{"formula": "ilmenite-type ZnSnO3", "sg": "R-3", "case": "Au substituting for Zn, 1 in 8", "xc": "r2SCAN", "total spin magnetic moment of the cell [μB]": 1, "largest on-site spin moment [μB]": 0.546}